Q: What does rev-vdW-DF2 give for Hf<sub>2</sub>Zr<sub>2</sub>Co<sub>4</sub>ZnCd [C2] (remark: doubtful: it includes the strain energy of another functional's geometry)?
A: The energy relative to the composition-weighted average of HfZrCo<sub>2</sub>Zn and HfZrCo<sub>2</sub>Cd in their Imm2 forms is 1.005 meV/atom.